{"formula": "Au4Li", "sg": "R-3m, rhombohedral", "xc": "PW91", "density of states within about 0.2 eV of the Fermi level [states/eV per atom]": 0.281}
{"formula": "MoRh", "sg": "P-6m2, hexagonal", "xc": "DFT (PBEsol)", "remark": "doubtful: the run may have ended in a false, metastable or unconverged electronic or spin state", "density of states within about 0.2 eV of the Fermi level [states/eV per atom]": 1.524, "mean Fermi velocity [10⁵ m/s]": 2.823}
{"formula": "PTa", "sg": "P-6m2, hexagonal", "xc": "optB88-vdW", "density of states within about 0.2 eV of the Fermi level [states/eV per atom]": 0.155, "mean Fermi velocity [10⁵ m/s]": 3.954}
{"formula": "CGeSnTi", "sg": "Pmm2, orthorhombic", "case": "+1% biaxial strain in the (001) plane, other dimensions held", "xc": "DFT-LDA", "density of states within about 0.2 eV of the Fermi level [states/eV per atom]": 0.644}
{"formula": "3R-NbS2", "xc": "DFT (PBE)", "density of states within about 0.2 eV of the Fermi level [states/eV per atom]": 0.870, "mean Fermi velocity [10⁵ m/s]": 2.474}
{"formula": "ReS2Se2W", "sg": "P3m1, trigonal", "case": "at 3 GPa", "xc": "rev-vdW-DF2", "density of states within about 0.2 eV of the Fermi level [states/eV per atom]": 0.435}
{"formula": "moncheite (PtTe2)", "xc": "DFT-LDA", "density of states within about 0.2 eV of the Fermi level [states/eV per atom]": 0.418, "mean Fermi velocity [10⁵ m/s]": 6.007}
{"formula": "NbMoAs2", "sg": "Pmm2", "case": "+3% biaxial strain in the (010) plane", "xc": "DFT (PBE)", "density of states within about 0.2 eV of the Fermi level [states/eV per atom]": 0.460, "mean Fermi velocity [10⁵ m/s]": 3.373}